Q: What does DFT-PBEsol give for CaCuPtSi2 (I-4m2) (+2.4% biaxial strain in the (001) plane, other dimensions held)?
A: The near-Fermi-level density of states (DOS, window half-width ≈ 0.2 eV) is 0.446 states/eV per atom, the strain energy is 13.62 meV/atom and the mean in-plane stress σ$_∥$ (positive = tensile) is 5.243 GPa.